According to HSE06 on r2SCAN geometries, an O atom (bonded to 2 Ga and 1 Zn at 1.83 to 2.00 Å) in amorphous ternary oxide containing gallium and zinc in a mole ratio of 1 to 1 (defect-free, melt-quenched sample 5) (remark: such values missed their lab check; a learned potential made the glass) has a ¹⁷O quadrupolar coupling constant C_Q of 5.61 MHz.
At the DFT (r2SCAN) level, an O atom (bonded to 2 In and 2 Zn; 3.58 Å from the defect) at an O vacancy (charge +2; the missing O was bonded to 1 In and 3 Zn; nearest metals In at 1.9 Å, Zn at 2.2 Å, Zn at 2.6 Å, Zn at 3.0 Å and Zn at 3.3 Å) in amorphous ternary oxide containing indium and zinc in a mole ratio of 1 to 1 (remark: such values missed their lab check; a learned potential made the glass; includes a lasting rearrangement of the glass) shows a ¹⁷O quadrupolar coupling constant C_Q of 2.95 MHz and a quadrupole asymmetry parameter η of 0.43.
According to LAK on r2SCAN geometries, an O atom (bonded to 1 In and 3 Zn; 2.87 Å from the defect) at two interstitial H from a split H2 (charge 0; as one H on metal and a hydroxyl; the metals nearest to either H are Zn at 1.7 Å, Zn at 1.7 Å, Zn at 2.3 Å, Zn at 2.4 Å and Zn at 2.6 Å) in amorphous In-Zn oxide (In:Zn = 1:5) (remark: such values missed their lab check; a learned potential made the glass) has a ¹⁷O quadrupolar coupling constant C_Q of 2.12 MHz.
According to LAK on r2SCAN geometries, an O atom (bonded to 3 Ga; 2.68 Å from the defect) at interstitial H (charge -1; as H on metal; nearest metals Zn at 1.7 Å, Ga at 1.7 Å, Zn at 2.8 Å, Ga at 3.1 Å and Ga at 3.1 Å) in amorphous Ga-Zn oxide (Ga:Zn = 5:1) (remark: such values missed their lab check; a learned potential made the glass; usually not the lowest form at this charge) has a ¹⁷O quadrupolar coupling constant C_Q of 4.49 MHz.
According to DFT (r2SCAN), an O atom (bonded to 1 In and 2 Ga at 1.82 to 2.22 Å) in amorphous InGaZnO_x (In/Ga/Zn molar ratio 1/4/1) (defect-free, melt-quenched sample 4) (remark: such values missed their lab check; a learned potential made the glass) has a ¹⁷O quadrupolar coupling constant C_Q of 4.29 MHz and a quadrupole asymmetry parameter η of 0.62.
According to DFT (r2SCAN), an O atom (bonded to 3 Ga; 3.06 Å from the defect) at an O vacancy (charge 0; the missing O was bonded to 3 Ga; nearest metals Ga at 1.7 Å, Ga at 1.7 Å, Ga at 2.1 Å, Ga at 3.1 Å and Ga at 3.2 Å) in non-crystalline Ga2O3 (remark: such values missed their lab check; a learned potential made the glass) has a ¹⁷O quadrupolar coupling constant C_Q of 6.34 MHz and a quadrupole asymmetry parameter η of 0.36.
At the HSE06 on r2SCAN geometries level, an O atom (bonded to 3 In and 1 Zn; 3.29 Å from the defect) at interstitial H (charge +1; as a hydroxyl; nearest metals In at 2.6 Å, In at 2.7 Å, In at 2.8 Å, In at 2.9 Å and In at 3.0 Å) in amorphous ternary oxide containing indium and zinc in a mole ratio of 5 to 1 (remark: such values missed their lab check; a learned potential made the glass) shows a ¹⁷O quadrupolar coupling constant C_Q of 2.52 MHz.
At the LAK on r2SCAN geometries level, an O atom (bonded to 3 In and 1 Ga; 3.02 Å from the defect) at an O vacancy holding one H (charge -1; as H on metal; the missing O was bonded to 2 In and 1 Ga; nearest metals Ga at 1.6 Å, In at 1.9 Å, In at 2.4 Å, In at 3.1 Å and Ga at 3.1 Å) in amorphous In-Ga oxide (In:Ga = 2:1) (remark: such values missed their lab check; a learned potential made the glass; metals trap two of the electrons, and in HSE06 such forms are almost never as stable as charge +1) shows a ¹⁷O quadrupolar coupling constant C_Q of -2.85 MHz.
According to LAK on r2SCAN geometries, an O atom (bonded to 2 In and 1 Zn; 3.31 Å from the defect) at interstitial H (charge +1; as a hydroxyl; nearest metals In at 2.5 Å, In at 2.5 Å, In at 2.7 Å, Zn at 3.0 Å and In at 3.3 Å) in amorphous InGaZnO_x (In/Ga/Zn molar ratio 2/1/2) (remark: such values missed their lab check; a learned potential made the glass; the sign means little, as η is near 1) has a ¹⁷O quadrupolar coupling constant C_Q of 4.52 MHz.
According to DFT (r2SCAN), an O atom (bonded to 2 In and 1 Ga; 3.30 Å from the defect) (the lower in coupling of 2 such) at an O vacancy (charge 0; the missing O was bonded to 2 In and 1 Ga; nearest metals In at 1.5 Å, Ga at 1.7 Å, Zn at 2.5 Å, In at 2.7 Å and Ga at 3.0 Å) in low-density amorphous InGaZnO4 (4.75 g/cm³) (remark: such values missed their lab check; a learned potential made the glass; includes a lasting rearrangement of the glass) has a ¹⁷O quadrupolar coupling constant C_Q of 4.35 MHz and a quadrupole asymmetry parameter η of 0.30.
According to HSE06 on r2SCAN geometries, an O atom (bonded to 1 In, 2 Ga and 1 Zn at 1.85 to 2.52 Å) in amorphous InGaZnO_x (In/Ga/Zn molar ratio 3/2/1) (defect-free, melt-quenched sample 3) (remark: such values missed their lab check; a learned potential made the glass) has a ¹⁷O quadrupolar coupling constant C_Q of 3.91 MHz.
According to LAK on r2SCAN geometries, an O atom (bonded to 1 In and 3 Zn; 3.86 Å from the defect) at interstitial H (charge +1; as a hydroxyl; nearest metals Zn at 2.4 Å, Zn at 2.4 Å, Zn at 2.5 Å, Zn at 2.6 Å and In at 2.6 Å) in amorphous ternary oxide containing indium and zinc in a mole ratio of 1 to 2 (remark: such values missed their lab check; a learned potential made the glass) has a ¹⁷O quadrupolar coupling constant C_Q of -2.48 MHz.
According to HSE06 on r2SCAN geometries, an O atom (bonded to 3 Ga at 1.82 to 1.92 Å) (the higher in coupling of 2 such) in amorphous In-Ga oxide (In:Ga = 1:5) (defect-free, quenched sample 8) (remark: such values missed their lab check; a learned potential made the glass) has a ¹⁷O quadrupolar coupling constant C_Q of 5.55 MHz.
At the DFT (r2SCAN) level, an O atom (bonded to 3 Ga; 3.22 Å from the defect) at an O vacancy (charge 0; the missing O was bonded to 2 Ga and 2 Zn; nearest metals Zn at 1.6 Å, Zn at 1.6 Å, Ga at 1.9 Å, Ga at 2.5 Å and Ga at 3.5 Å) in amorphous Ga-Zn oxide (Ga:Zn = 2:1) (remark: such values missed their lab check; a learned potential made the glass) shows a ¹⁷O quadrupolar coupling constant C_Q of 4.97 MHz and a quadrupole asymmetry parameter η of 0.44.
According to DFT (r2SCAN), an O atom (bonded to 3 Ga; 3.15 Å from the defect) at an O vacancy (charge 0; the missing O was bonded to 2 In and 1 Ga; nearest metals In at 1.8 Å, Ga at 1.8 Å, In at 2.5 Å, Ga at 3.6 Å and Ga at 3.6 Å) in amorphous In-Ga oxide (In:Ga = 1:2) (remark: such values missed their lab check; a learned potential made the glass) has a ¹⁷O quadrupolar coupling constant C_Q of 4.93 MHz and a quadrupole asymmetry parameter η of 0.28.
According to HSE06 on r2SCAN geometries, an O atom (bonded to 3 In at 2.11 to 2.19 Å) (the higher in coupling of 2 such) in non-crystalline In2O3 (defect-free, melt-quenched sample 7) (remark: such values missed their lab check; a learned potential made the glass) has a ¹⁷O quadrupolar coupling constant C_Q of 4.97 MHz.
According to HSE06 on r2SCAN geometries, an O atom (bonded to 2 In and 1 Ga at 1.84 to 2.19 Å) in amorphous InGaZnO_x (In/Ga/Zn molar ratio 3/1/1) (defect-free, melt-quenched sample 8) (remark: such values missed their lab check; a learned potential made the glass) has a ¹⁷O quadrupolar coupling constant C_Q of 4.91 MHz.
According to DFT (r2SCAN), an O atom (bonded to 4 Zn; 2.80 Å from the defect) at an O vacancy holding one H (charge +1; as H on metal; the missing O was bonded to 1 In and 3 Zn; nearest metals Zn at 1.8 Å, Zn at 2.0 Å, In at 2.4 Å, Zn at 2.5 Å and Zn at 3.0 Å) in amorphous In-Zn oxide (In:Zn = 1:3) (remark: such values missed their lab check; a learned potential made the glass; the sign means little, as η is near 1) has a ¹⁷O quadrupolar coupling constant C_Q of -1.39 MHz and a quadrupole asymmetry parameter η of 0.96.
At the LAK on r2SCAN geometries level, an O atom (bonded to 2 Ga and 1 Zn; to 3 Ga and 1 Zn without the defect; 3.45 Å from the defect) at an O vacancy (charge +2; the missing O was bonded to 1 Ga and 2 Zn; nearest metals Zn at 1.9 Å, Ga at 2.2 Å, Zn at 2.6 Å, Ga at 3.2 Å and Ga at 3.9 Å) in amorphous ternary oxide containing gallium and zinc in a mole ratio of 1 to 2 (remark: such values missed their lab check; a learned potential made the glass; includes a lasting rearrangement of the glass) shows a ¹⁷O quadrupolar coupling constant C_Q of 4.71 MHz.
At the LAK on r2SCAN geometries level, an O atom (bonded to 3 In and 1 Zn; 3.20 Å from the defect) at an O vacancy (charge 0; the missing O was bonded to 3 In and 1 Zn; nearest metals In at 1.7 Å, In at 2.2 Å, Zn at 2.3 Å, In at 2.7 Å and Zn at 3.4 Å) in amorphous ternary oxide containing indium and zinc in a mole ratio of 2 to 1 (remark: such values missed their lab check; a learned potential made the glass; it may ionize in a larger cell) shows a ¹⁷O quadrupolar coupling constant C_Q of -2.14 MHz.
At the HSE06 on r2SCAN geometries level, an O atom (bonded to 2 In and 2 Zn; 3.15 Å from the defect) at an O vacancy holding one H (charge +1; as H on metal; the missing O was bonded to 4 In; nearest metals In at 2.0 Å, In at 2.0 Å, In at 2.3 Å, In at 3.6 Å and In at 3.6 Å) in amorphous InGaZnO_x (In/Ga/Zn molar ratio 5/1/3) (remark: such values missed their lab check; a learned potential made the glass) shows a ¹⁷O quadrupolar coupling constant C_Q of -1.87 MHz.
According to LAK on r2SCAN geometries, an O atom (bonded to 1 In and 2 Ga; 4.00 Å from the defect) at an O vacancy holding one H (charge +1; as H on metal; the missing O was bonded to 1 In, 1 Ga and 1 Zn; nearest metals In at 1.7 Å, Zn at 2.1 Å, Ga at 2.4 Å, In at 3.2 Å and In at 3.4 Å) in amorphous InGaZnO_x (In/Ga/Zn molar ratio 2/3/1) (remark: such values missed their lab check; a learned potential made the glass; includes a lasting rearrangement of the glass) has a ¹⁷O quadrupolar coupling constant C_Q of 3.74 MHz.
According to HSE06 on r2SCAN geometries, an O atom (bonded to 4 In at 2.05 to 2.28 Å) in amorphous InGaZnO_x (In/Ga/Zn molar ratio 10/1/1) (defect-free, melt-quenched sample 7) (remark: such values missed their lab check; a learned potential made the glass) has a ¹⁷O quadrupolar coupling constant C_Q of -3.34 MHz.
At the DFT (r2SCAN) level, an O atom (bonded to 2 In and 1 Ga; 2.66 Å from the defect) at an O vacancy (charge +2; the missing O was bonded to 2 In, 1 Ga and 1 Zn; nearest metals Ga at 2.1 Å, In at 2.3 Å, Zn at 2.6 Å, In at 3.1 Å and Zn at 3.3 Å) in amorphous In-Ga-Zn oxide (In:Ga:Zn = 1:2:1) (remark: such values missed their lab check; a learned potential made the glass) shows a ¹⁷O quadrupolar coupling constant C_Q of 4.42 MHz and a quadrupole asymmetry parameter η of 0.29.
At the DFT (r2SCAN) level, an O atom (bonded to 4 Zn; to 1 In and 4 Zn without the defect; 2.83 Å from the defect) at interstitial H (charge -1; as a hydroxyl; nearest metals Ga at 2.3 Å, In at 2.7 Å, Zn at 2.7 Å, In at 2.9 Å and In at 3.0 Å) in amorphous InGaZnO_x (In/Ga/Zn molar ratio 2/1/3) (remark: such values missed their lab check; a learned potential made the glass; the structure isn't a minimum in HSE06; it may ionize in a larger cell; metals trap two of the electrons, and in HSE06 such forms are almost never as stable as charge +1; the sign means little, as η is near 1) shows a ¹⁷O quadrupolar coupling constant C_Q of -1.79 MHz and a quadrupole asymmetry parameter η of 0.93.
According to DFT (r2SCAN), an O atom (bonded to 4 In; 3.31 Å from the defect) at an O vacancy holding two H (charge 0; as two H on metals; the missing O was bonded to 3 In and 1 Ga; nearest metals Ga at 2.1 Å, In at 2.2 Å, In at 2.2 Å, In at 2.3 Å and In at 3.6 Å) in amorphous In-Ga oxide (In:Ga = 3:1) (remark: such values missed their lab check; a learned potential made the glass) has a ¹⁷O quadrupolar coupling constant C_Q of 2.60 MHz and a quadrupole asymmetry parameter η of 0.69.
According to DFT (r2SCAN), an O atom (bonded to 3 In and 1 Ga; to 2 In and 1 Ga without the defect; 3.37 Å from the defect) at an O vacancy with one H 3.7 Å away (charge -1; as H on metal; the missing O was bonded to 1 In, 1 Ga and 1 Zn; the metals nearest to the vacant site are In at 2.2 Å, In at 2.6 Å, Ga at 3.3 Å, Zn at 3.6 Å and Ga at 3.8 Å) in amorphous In-Ga-Zn oxide (In:Ga:Zn = 2:1:1) (remark: such values missed their lab check; a learned potential made the glass; it may ionize in a larger cell; metals trap two of the electrons, and in HSE06 such forms are almost never as stable as charge +1; includes a lasting rearrangement of the glass) has a ¹⁷O quadrupolar coupling constant C_Q of -3.34 MHz and a quadrupole asymmetry parameter η of 0.75.
According to DFT (r2SCAN), an O atom (bonded to 2 In and 1 Ga at 1.83 to 2.16 Å) in amorphous ternary oxide containing indium and gallium in a mole ratio of 1 to 1 (defect-free, melt-quenched sample 8) (remark: such values missed their lab check; a learned potential made the glass) has a ¹⁷O quadrupolar coupling constant C_Q of 4.51 MHz and a quadrupole asymmetry parameter η of 0.71.
According to DFT (r2SCAN), an O atom (bonded to 4 Zn; 3.57 Å from the defect) at interstitial H (charge +1; as a hydroxyl; nearest metals Zn at 2.4 Å, Zn at 2.5 Å, Zn at 2.6 Å, Zn at 2.8 Å and Zn at 2.8 Å) in amorphous ternary oxide containing gallium and zinc in a mole ratio of 1 to 5 (remark: such values missed their lab check; a learned potential made the glass) has a ¹⁷O quadrupolar coupling constant C_Q of -2.36 MHz and a quadrupole asymmetry parameter η of 0.76.